Computed values

CuInSSe (space group #160), Sn_In, 1 in 7 by DFT (LDA) (remark: doubtful: it includes the strain energy of another functional's geometry) → substitution energy E_sub 1.09 eV
GeSb2Te4 (space group R3m), Se substituting for Te (next to 3 Sb), 1 in 16 by rev-vdW-DF2 → substitution energy E_sub -0.13 eV
HfZr4C2N3 (space group Cm), B substituting for C (site 1 of 2), 1 in 6 by DFT (PBEsol) → substitution energy E_sub 1.08 eV
SnSi3C2Ge2 (space group #156), In_Sn, 1 in 4 by DFT (PBEsol) → substitution energy E_sub -0.15 eV
GaAl3O6 (space group #146), Sn_Al (site 1 of 3), 1 in 12 by PBE+D3(BJ) (remark: doubtful: it includes the strain energy of another functional's geometry) → substitution energy E_sub 6.30 eV
CuCrSnS4 (space group #74), Ga_Sn, 1 in 4 by PET-OMat-S (machine-learned potential) → substitution energy E_sub -0.13 eV
ZrAl3 (space group #12), Hf_Zr, 1 in 8 by DFT (r2SCAN) → substitution energy E_sub 0.38 eV
Ge3Si5 (space group #160), Ga_Si (site 2 of 5), 1 in 20 by DFT (LDA) (remark: doubtful: it includes the strain energy of another functional's geometry) → substitution energy E_sub 0.45 eV
rock salt NbC (space group #225), Sn_Nb, 1 in 16 by PET-OMAD-S (machine-learned potential) → substitution energy E_sub 4.94 eV
Zr2CS MAX phase, N_S, 1 in 8 by DFT (LDA) (remark: doubtful: it includes the strain energy of another functional's geometry) → substitution energy E_sub 1.44 eV
ThSb2 (space group Cmme), Pb substituting for Sb (5-fold site), under +1.5% of biaxial strain in the (110) plane, 1 in 16 by DFT (PBEsol) → substitution energy E_sub 1.34 eV
GeSi5C5Sn (space group P3m1), Al substituting for Si (site 1 of 5), 1 in 20 by DFT (PBE) → substitution energy E_sub -0.53 eV
Hf3ZrO8 (space group #115), Ta_Zr, 1 in 4 by PET-OMat-S (machine-learned potential) → substitution energy E_sub 2.15 eV
Mg3Au (space group #194), Cu_Au, 1 in 8 by DFT (PBE) → substitution energy E_sub 1.48 eV
TiSnS3Se (space group #156), N_S (site 1 of 3), under +1.6% of biaxial strain in the (0001) plane, 1 in 12 by r2SCAN+rVV10 (remark: doubtful: it includes the strain energy of another functional's geometry) → substitution energy E_sub 2.90 eV
Al2PAs (space group R3m), Mg substituting for Al (next to 3 As and 1 P), under +0.5% of biaxial strain in the (0001) plane ({111} on the underlying cubic axes), 1 in 14 by PET-OMat-S+D3(BJ) (machine-learned potential) → substitution energy E_sub 0.87 eV
Mg4SnSi3N8 (space group C2), Ge substituting for Si (site 2 of 2), 1 in 6 by PBEsol+D3(BJ) (remark: doubtful: it includes the strain energy of another functional's geometry) → substitution energy E_sub 2.40 eV
Zr4Ni2N (space group #227), Sn_Zr (6-fold site), 1 in 16 by MACE-MPA-0 (machine-learned potential) → substitution energy E_sub -0.37 eV
MgZrInC (space group #187), B_C, 1 in 8 by DFT (LDA) (remark: doubtful: the cell isn't fully relaxed) → substitution energy E_sub 0.83 eV
LaB6 (space group Pm-3m), Sr substituting for La, 1 in 4 by DFT (r2SCAN) (remark: doubtful) → substitution energy E_sub 0.66 eV
SnGeSi2O8 (space group #1), Al_Si (site 2 of 2), 1 in 4 by DFT (PBEsol) → substitution energy E_sub 2.70 eV
CaCo2As2 (space group #139), Cu_Co, 1 in 10 by DFT (PBEsol) → substitution energy E_sub 0.67 eV
Li2SrGeS4 (space group I-42m), Bi substituting for Ge, under +0.8% of biaxial strain in the (001) plane, 1 in 4 by DFT (PBE) (remark: doubtful: it includes the strain energy of another functional's geometry) → substitution energy E_sub 2.23 eV
2H-ZnS, P_S, 1 in 18 by r2SCAN+SOC (remark: doubtful: it includes the strain energy of another functional's geometry) → substitution energy E_sub 2.75 eV
YSc4N5 (space group #166), Si_N (site 2 of 3), 1 in 15 by DFT (PBEsol) (remark: doubtful: it includes the strain energy of another functional's geometry) → substitution energy E_sub 6.21 eV
LiCl (space group P3m1), Br substituting for Cl, 1 in 18 by DFT (PBE) → substitution energy E_sub 0.48 eV
TaSi5C6 (space group P3m1), Al substituting for Si (site 4 of 5), 1 in 20 by SevenNet-l3i5 (machine-learned potential) → substitution energy E_sub 0.73 eV
PbTiO3 (space group #6), Ga_Pb, 1 in 6 by DFT (PBE) → substitution energy E_sub 0.82 eV
In2Ga2AlSb5 (space group C2), Cd substituting for Ga (site 2 of 2), 1 in 6 by DFT (LDA) (remark: doubtful: it includes the strain energy of another functional's geometry) → substitution energy E_sub 0.57 eV
AlB2P3 (space group #156), Pb_Al, 1 in 4 by rSCAN (remark: doubtful: it includes the strain energy of another functional's geometry) → substitution energy E_sub 3.76 eV
Nb2WMoS8 (space group Pmm2), Se substituting for S (next to 1 Nb and 2 W), 1 in 16 by r2SCAN+D3(BJ) → substitution energy E_sub 0.48 eV
HfSe2 (space group #164), As_Se, under -0.75% of biaxial strain in the (0001) plane, 1 in 18 by rev-vdW-DF2 (remark: doubtful: it includes the strain energy of another functional's geometry) → substitution energy E_sub 1.91 eV